Computed values

orthorhombic K2Mg3PbP4 [C222] | r2SCAN meta-GGA | volumetric mass density 3.040 g/cm³ | average nearest-neighbor distance 2.810 Å | a-axis length 6.105 Å | cell parameter along the b axis 14.13 Å | unit cell dimension c 6.109 Å | mean distance between the lead site and the 4 closest atoms 2.633 Å
half-Heusler LiZnAs [F-43m], -1% strain applied along the [110] axis | r2SCAN meta-GGA | volumetric mass density 4.778 g/cm³ | average nearest-neighbor distance 2.545 Å | smallest first-neighbour distance of lithium 2.546 Å | d_max from Li to its first coordination shell 2.558 Å | mean transverse strain ε_trans 0.184 %; vs experiment: unstrained LiZnAs (zincblende, F-43m): density = 4.58 g/cm³
trigonal CdHg3Zn4Se8 [P3m1] | r2SCAN meta-GGA | volumetric mass density 6.436 g/cm³ | average nearest-neighbor distance 2.524 Å | a-axis length 4.167 Å | unit cell dimension c 27.58 Å | mean distance between the selenium site and the 4 closest atoms 2.567 Å
trigonal HfTaN [P3m1] | r2SCAN meta-GGA | volumetric mass density 14.49 g/cm³ | average nearest-neighbor distance 2.213 Å | a-axis length 3.139 Å | unit cell dimension c 5.014 Å | mean distance between the tantalum site and the 3 closest atoms 2.202 Å
TaRuRhCu [Pmmm] | r2SCAN meta-GGA | volumetric mass density 13.30 g/cm³ | average nearest-neighbor distance 2.649 Å | a-axis length 3.524 Å | cell parameter along the b axis 3.956 Å | unit cell dimension c 4.016 Å | mean distance between the rhodium site and the 12 closest atoms 2.713 Å
Nb4C2SeSTe2 [Cm] | r2SCAN+D3(BJ) | volumetric mass density 7.040 g/cm³ | average nearest-neighbor distance 2.416 Å | a-axis length 19.41 Å | cell parameter along the b axis 3.350 Å | unit cell dimension c 5.792 Å | ∠(a, c) of the conventional cell 107.3 degrees
cubic Na4AuCl3 [Pm-3m] | HSE06 hybrid DFT | volumetric mass density 3.372 g/cm³ | average nearest-neighbor distance 2.898 Å | a-axis length 5.796 Å | mean distance between the sodium site and the 6 closest atoms 2.898 Å
monoclinic HfWSe4 [C2/m] | r2SCAN+rVV10 | volumetric mass density 8.304 g/cm³ | average nearest-neighbor distance 2.581 Å | a-axis length 13.89 Å | cell parameter along the b axis 3.532 Å | unit cell dimension c 6.131 Å | ∠(a, c) of the conventional cell 115.6 degrees
tetragonal Ag2CuIn [I4/mmm] | r2SCAN meta-GGA | volumetric mass density 9.692 g/cm³ | average nearest-neighbor distance 2.852 Å | a-axis length 4.033 Å | unit cell dimension c 8.301 Å | mean distance between the silver site and the 12 closest atoms 2.880 Å
hexagonal Sc3AgZn3Si2 [P-62m] | r2SCAN meta-GGA | volumetric mass density 5.397 g/cm³ | average nearest-neighbor distance 2.623 Å | a-axis length 6.517 Å | unit cell dimension c 4.141 Å | mean distance between the silver site and the 9 closest atoms 2.695 Å
tetragonal PbTa2O6 [P4/mmm] | HSE06 hybrid DFT | volumetric mass density 8.901 g/cm³ | average nearest-neighbor distance 2.051 Å | a-axis length 3.939 Å | unit cell dimension c 7.995 Å | mean distance between the lead site and the 12 closest atoms 2.757 Å
SnMoS3Te [P3m1] | r2SCAN+D3(BJ) | volumetric mass density 5.240 g/cm³ | average nearest-neighbor distance 2.598 Å | a-axis length 3.281 Å | unit cell dimension c 14.90 Å | mean distance between the tin site and the 3 closest atoms 2.512 Å
MgYZn2Hg [I-4m2] | r2SCAN meta-GGA | volumetric mass density 7.273 g/cm³ | average nearest-neighbor distance 2.678 Å | a-axis length 4.124 Å | unit cell dimension c 11.94 Å | mean distance between the mercury site and the 8 closest atoms 2.823 Å
triclinic Au2HgGeTeSSe2 [P1] | GGA-PBEsol | volumetric mass density 8.160 g/cm³ | average nearest-neighbor distance 2.444 Å | a-axis length 5.974 Å | cell parameter along the b axis 6.110 Å | unit cell dimension c 6.879 Å | mean distance between the gold site and the 4 closest atoms 2.640 Å
CdScSbTe [R3m] | r2SCAN meta-GGA | volumetric mass density 4.750 g/cm³ | average nearest-neighbor distance 2.811 Å | a-axis length 4.652 Å | unit cell dimension c 22.76 Å | mean distance between the scandium site and the 4 closest atoms 2.831 Å
orthorhombic Lu4Se3S3 [Pmc21] | HSE06 hybrid DFT | volumetric mass density 7.737 g/cm³ | average nearest-neighbor distance 2.740 Å | a-axis length 3.857 Å | cell parameter along the b axis 15.78 Å | unit cell dimension c 7.286 Å | avg. 1NN shell distance (Lu site) 2.871 Å
Zr3B4 [Immm] | r2SCAN meta-GGA | volumetric mass density 6.195 g/cm³ | average nearest-neighbor distance 2.149 Å | a-axis length 3.212 Å | cell parameter along the b axis 3.553 Å | unit cell dimension c 14.89 Å | avg. 1NN shell distance (Zr site) 2.576 Å
tetragonal Tl3InF4 [I4mm] | r2SCAN+rVV10 | volumetric mass density 8.389 g/cm³ | average nearest-neighbor distance 2.391 Å | a-axis length 5.073 Å | unit cell dimension c 12.37 Å | mean separation ⟨d⟩ between thallium and its 5 closest neighbors 2.643 Å | mean separation ⟨d⟩ between indium and its 5 closest neighbors 2.537 Å
cubic Co3Ge [Pm-3m] | r2SCAN meta-GGA | volumetric mass density 8.940 g/cm³ | average nearest-neighbor distance 2.540 Å | a-axis length 3.592 Å | mean distance between the cobalt site and the 12 closest atoms 2.540 Å
rhombohedral Mg2SeTe [R-3m] | r2SCAN meta-GGA | volumetric mass density 4.536 g/cm³ | average nearest-neighbor distance 2.828 Å | a-axis length 4.041 Å | unit cell dimension c 19.82 Å | mean distance between the magnesium site and the 6 closest atoms 2.860 Å
SrLaAgCu [F-43m] | r2SCAN meta-GGA | volumetric mass density 6.192 g/cm³ | average nearest-neighbor distance 3.260 Å | a-axis length 7.529 Å | mean distance between the strontium site and the 8 closest atoms 3.260 Å
CsRb3Cu2O4 [Amm2] | r2SCAN meta-GGA | volumetric mass density 4.095 g/cm³ | average nearest-neighbor distance 2.191 Å | a-axis length 5.929 Å | cell parameter along the b axis 5.937 Å | unit cell dimension c 13.37 Å | mean distance between the copper site and the 2 closest atoms 1.719 Å
Hf2Cr3Pt [R-3m] | r2SCAN meta-GGA | volumetric mass density 12.90 g/cm³ | average nearest-neighbor distance 2.623 Å | a-axis length 4.895 Å | unit cell dimension c 13.17 Å | mean distance between the chromium site and the 6 closest atoms 2.502 Å
orthorhombic BaSrFe4P4 [Cmmm] | GGA-PBEsol | volumetric mass density 5.717 g/cm³ | average nearest-neighbor distance 2.389 Å | a-axis length 5.341 Å | cell parameter along the b axis 11.65 Å | unit cell dimension c 5.341 Å | mean separation ⟨d⟩ between barium and its 22 closest neighbors 3.490 Å
rhombohedral perovskite LaCoO3 | r2SCAN meta-GGA | volumetric mass density 7.414 g/cm³ | average nearest-neighbor distance 2.023 Å | a-axis length 5.423 Å | unit cell dimension c 12.97 Å | mean separation ⟨d⟩ between cobalt and its 6 closest neighbors 1.926 Å; vs experiment: density = 7.3 g/cm³ (perovskite, from unit-cell volume), a = 5.439, c = 13.162 Å (rhombohedral perovskite, powder, from nitrate gel, fired at 600 C, XRD)
monoclinic In3AlN2As2 [C2] | r2SCAN meta-GGA | volumetric mass density 5.859 g/cm³ | average nearest-neighbor distance 2.159 Å | a-axis length 11.62 Å | cell parameter along the b axis 5.511 Å | unit cell dimension c 5.372 Å | ∠(a, c) of the conventional cell 115.2 degrees
AgAuBi2O4 [C2/m] | r2SCAN meta-GGA | volumetric mass density 9.011 g/cm³ | average nearest-neighbor distance 2.072 Å | a-axis length 12.27 Å | cell parameter along the b axis 3.544 Å | unit cell dimension c 6.745 Å | ∠(a, c) of the conventional cell 98.65 degrees
CaO2 [C2/c] | r2SCAN meta-GGA | volumetric mass density 3.214 g/cm³ | average nearest-neighbor distance 1.800 Å | a-axis length 7.102 Å | cell parameter along the b axis 3.568 Å | unit cell dimension c 6.706 Å | ∠(a, c) of the conventional cell 118.8 degrees; vs experiment: CaO2 (I4/mmm): density = 3.23 g/cm³
monoclinic Te4Sb3AsI4 [Cm] | r2SCAN+D3(BJ) | volumetric mass density 5.545 g/cm³ | average nearest-neighbor distance 2.930 Å | a-axis length 13.93 Å | cell parameter along the b axis 8.452 Å | unit cell dimension c 10.06 Å | ∠(a, c) of the conventional cell 132.5 degrees
tetragonal HfRh2Cu [P4/mmm] | r2SCAN meta-GGA | volumetric mass density 12.75 g/cm³ | average nearest-neighbor distance 2.704 Å | a-axis length 4.006 Å | unit cell dimension c 3.633 Å | mean distance between the hafnium site and the 12 closest atoms 2.747 Å
LaYBi2O4Se2 [Amm2] | r2SCAN meta-GGA | volumetric mass density 7.650 g/cm³ | average nearest-neighbor distance 2.461 Å | a-axis length 5.526 Å | cell parameter along the b axis 5.524 Å | unit cell dimension c 12.34 Å | mean separation ⟨d⟩ between lanthanum and its 4 closest neighbors 2.434 Å
CoSi [R-3m] | GGA-PBEsol | volumetric mass density 6.067 g/cm³ | average nearest-neighbor distance 2.258 Å | a-axis length 3.727 Å | unit cell dimension c 11.88 Å | mean distance between the cobalt site and the 4 closest atoms 2.298 Å; vs experiment: CoSi (P213): density = 6.56 g/cm³ (300 K)